Computed values

| Formula | Space group | System | Functional | Remark | Result |
|---|---|---|---|---|---|
| ditantalum boride | I4/mcm, tetragonal | r2SCAN-optimized geometry | r2SCAN+SOC + Boltzmann transport with a constant mean free path | the same calculation in r2SCAN missed its lab check; the lattice has imaginary phonons at 295 K in one or more functionals; so anisotropic that a polycrystal's value can lie far from the mean | ordinary Hall effect (OHE) coefficient in a weak a-axis magnetic field at 295 K (negative for electrons) -2.10 ×10⁻¹⁰ m³/C; low-field ordinary Hall coefficient R$_H$ at 295 K for B ∥ c 0.965 ×10⁻¹⁰ m³/C; direction-averaged ordinary low-field Hall coefficient R$_H$ at 295 K (negative for electrons) -1.08 ×10⁻¹⁰ m³/C |
| ZrRu$_3$C | Pm$\bar{3}$m, cubic | r2SCAN-optimized geometry | r2SCAN+SOC + Boltzmann transport with a constant mean free path | the same calculation in r2SCAN missed its lab check; the mean Hall coefficient's sign depends on the scattering that is assumed | 295 K ordinary Hall coeff. (low field, − for electrons, + for holes) -0.257 ×10⁻¹⁰ m³/C |
| Li$_2$AgIn | F$\bar{4}$3m, cubic | - | r2SCAN + Boltzmann transport with electron-phonon scattering | this method missed its lab check on Hall coefficients for a constant mean free path | 295 K ordinary Hall coeff. (low field, − for electrons, + for holes) 1.46 ×10⁻¹⁰ m³/C; Hall mobility limited by electron-phonon scattering at T = 295 K 19 cm2/V·s |
| Sr$_3$Rh$_8$B$_6$ | Fmmm, orthorhombic | structure optimized with r2SCAN, axes chosen so that c > b > a | HSE06 + Boltzmann transport with a constant relaxation time | the same calculation in r2SCAN missed its lab check on Hall coefficients for a constant mean free path | ordinary Hall effect (OHE) coefficient in a weak a-axis magnetic field at 295 K (negative for electrons) 5.55 ×10⁻¹⁰ m³/C; ordinary R$_H$ at 295 K (H ∥ b, low-field limit, negative if electron-like) 4.83 ×10⁻¹⁰ m³/C; low-field ordinary Hall coefficient R$_H$ at 295 K for B ∥ c 6.77 ×10⁻¹⁰ m³/C; direction-averaged ordinary low-field Hall coefficient R$_H$ at 295 K (negative for electrons) 5.72 ×10⁻¹⁰ m³/C |
| ZrCuGeAs | P4/nmm, tetragonal | r2SCAN-optimized geometry | r2SCAN + Boltzmann transport with a constant mean free path | this method missed its lab check; a component's sign depends on the scattering that is assumed; the bands' parts of the mean Hall coefficient nearly cancel, so unequal scattering could change even its sign; so anisotropic that a polycrystal's value can lie far from the mean | ordinary Hall effect (OHE) coefficient in a weak a-axis magnetic field at 295 K (negative for electrons) -17.6 ×10⁻¹⁰ m³/C; low-field ordinary Hall coefficient R$_H$ at 295 K for B ∥ c -0.741 ×10⁻¹⁰ m³/C; direction-averaged ordinary low-field Hall coefficient R$_H$ at 295 K (negative for electrons) -12.0 ×10⁻¹⁰ m³/C |
| Pt3Ge | I4/mcm | r2SCAN structure | r2SCAN+SOC + Boltzmann transport with a constant mean free path | the same calculation in r2SCAN missed its lab check; the lattice has imaginary phonons at 295 K in one or more functionals | ordinary Hall effect (OHE) coefficient in a weak a-axis magnetic field at 295 K (negative for electrons) 42.9 ×10⁻¹⁰ m³/C; low-field ordinary Hall coefficient R$_H$ at 295 K for B ∥ c 21.5 ×10⁻¹⁰ m³/C; direction-averaged ordinary low-field Hall coefficient R$_H$ at 295 K (negative for electrons) 35.8 ×10⁻¹⁰ m³/C |
| TaNi$_2$Te$_3$ | P2$_1$/m, monoclinic | r2SCAN-relaxed structure, b < a < c | LAK + Boltzmann transport with a constant relaxation time | the same calculation in r2SCAN missed its lab check on Hall coefficients for a constant mean free path; without dispersion, so weakly bound layers or chains may lie too far apart; the mean Hall coefficient's sign depends on the scattering that is assumed; so anisotropic that a polycrystal's value can lie far from the mean; numerically unsure, as it hardly conducts in one direction | direction-averaged ordinary low-field Hall coefficient R$_H$ at 295 K (negative for electrons) -1.17 ×10⁻¹⁰ m³/C |
| orthorhombic AuTe2Cl | Cmcm | r2SCAN-optimized geometry with lattice parameters a < c < b | r2SCAN+SOC + Boltzmann transport with a constant relaxation time | the same calculation in r2SCAN missed its lab check on Hall coefficients for a constant mean free path; without dispersion, so weakly bound layers or chains may lie too far apart; its Fermi surface is small, so slight doping could change this greatly; a component's sign depends on the scattering that is assumed; so anisotropic that a polycrystal's value can lie far from the mean; numerically unsure, as it hardly conducts in one direction | ordinary Hall effect (OHE) coefficient in a weak a-axis magnetic field at 295 K (negative for electrons) -255 ×10⁻¹⁰ m³/C; ordinary R$_H$ at 295 K (H ∥ b, low-field limit, negative if electron-like) 165 ×10⁻¹⁰ m³/C; low-field ordinary Hall coefficient R$_H$ at 295 K for B ∥ c -18.3 ×10⁻¹⁰ m³/C; direction-averaged ordinary low-field Hall coefficient R$_H$ at 295 K (negative for electrons) -36.2 ×10⁻¹⁰ m³/C |